According to GGA-PBEsol, a 4-atom Co cluster on bare rutile TiO2(110) (unreacted with the surface) (remark: the same calculation in r2SCAN+rVV10 missed its lab check; depends on the slab's thickness) has an E(heaped or upright) − E(flat-lying) of -0.38 eV.